DFT results

crystal	method	remark	log10 of the rate constant in cm³ molecule⁻¹ s⁻¹ (100 °C, high-pressure limit)	log10 of the rate constant in cm³ molecule⁻¹ s⁻¹ (200 °C, high-pressure limit)	log10 of the rate constant in cm³ molecule⁻¹ s⁻¹ (300 °C, high-pressure limit)	log10 of the rate constant in cm³ molecule⁻¹ s⁻¹ (400 °C, high-pressure limit)
the gas-phase ligand exchange Zn(CH3)2 + Zn(C2H5)2 → Zn(C2H5)(CH3) + Zn(C2H5)(CH3)	transition-state theory with Eckart tunneling on PW6B95-D3(BJ)//ωB97X-D3(BJ)	not checked against measurements	-17.1	-16.6	-16.2	-15.9